DFT results

r2SCAN meta-GGA run on wurtzite GaN, Zn incorporated on the Ga sublattice paired with F incorporated on the N sublattice (ZnGa–FN), charge +1, Cs symmetry finished: average F–Ga bond length over 3 bonds to the defect F = 2.133 angstrom, total magnetic moment (spin contribution) = 0 μ_B